DFT-r2SCAN gives Sr2Ca2MgCdAs2Sb2 (Cm) a directionally averaged hole effective mass (harmonic mean) of 0.403 m0, a largest normal-mode wavenumber at the simulation cell's Brillouin-zone center of 266.5 cm^-1 and an alloy formation enthalpy from the Cmc21 parent compounds SrCaMgAsSb and SrCaCdAsSb of 0.143 meV atom⁻¹.
WC gives Cs6Au4BrCl (I4/mmm) a directionally averaged hole effective mass (harmonic mean) of 0.387 m0.
DFT-PBEsol predicts that MgCd3SeTeS2 (Amm2) has a directionally averaged hole effective mass (harmonic mean) of 0.309 m0, a Hill shear modulus of 15.25 GPa, an E_VRH of 41.65 GPa, a largest normal-mode wavenumber at the simulation cell's Brillouin-zone center of 339.6 cm^-1, an alloy formation enthalpy from the Amm2 parent compounds MgCd3SeTe3 and MgCd3SeS3 of 28.33 meV atom⁻¹ and a νH of 0.365.
DFT-HSE06 gives Pb2CdSn3Se6 (C2/m) (remark: doubtful) a directionally averaged hole effective mass (harmonic mean) of 0.174 m0.
DFT-PBEsol predicts that CsK4H5 (C2/m) (remark: doubtful) has a directionally averaged hole effective mass (harmonic mean) of 1.379 m0.
DFT-r2SCAN predicts that SrMgTi2SnO8 (#8) has a directionally averaged hole effective mass (harmonic mean) of 2.300 m0.
DFT-PBEsol gives CsB3S5 (#1) a directionally averaged hole effective mass (harmonic mean) of 1.818 m0, a Hill shear modulus of 9.75 GPa, an E_VRH of 25.40 GPa, a νH of 0.303 and a longitudinal wave speed cL in a polycrystal of 3.635 km s⁻¹.
rVV10 gives Sn2OBr2 (#12) a directionally averaged hole effective mass (harmonic mean) of 0.741 m0.
DFT-PBEsol gives MgCdSeS (#7) a directionally averaged hole effective mass (harmonic mean) of 0.485 m0, a Hill shear modulus of 16.00 GPa, an E_VRH of 43.19 GPa, a largest normal-mode wavenumber at the simulation cell's Brillouin-zone center of 331.9 cm^-1, an alloy formation enthalpy from the Pc parent compounds MgCdSe2 and MgCdS2 of 23.51 meV atom⁻¹ and a νH of 0.349.
DFT-r2SCAN gives RbIF6 (#166) a directionally averaged hole effective mass (harmonic mean) of 3.639 m0.
r2SCAN+rVV10+SOC gives KBaI3 (#63) a directionally averaged hole effective mass (harmonic mean) of 0.964 m0.
rSCAN predicts that ordered SrTe0.25S0.75 (#221) has a directionally averaged hole effective mass (harmonic mean) of 0.472 m0.
r2SCAN+rVV10 predicts that CaInFeF6 (#156) has a directionally averaged hole effective mass (harmonic mean) of 1.862 m0 and a maximum spin magnetic moment on a single atom of 4.104 Bohr magnetons.
rVV10 gives CdAsSe3 (#148) (remark: doubtful) a directionally averaged hole effective mass (harmonic mean) of 0.651 m0.
WC predicts that KNa2P (Fm-3m) has a directionally averaged hole effective mass (harmonic mean) of 0.313 m0.
DFT-PBEsol gives SrPdO3 (#12) a directionally averaged hole effective mass (harmonic mean) of 2.171 m0, a Hill shear modulus of 35.72 GPa, an E_VRH of 94.35 GPa, a νH of 0.321 and a longitudinal wave speed cL in a polycrystal of 4.738 km s⁻¹.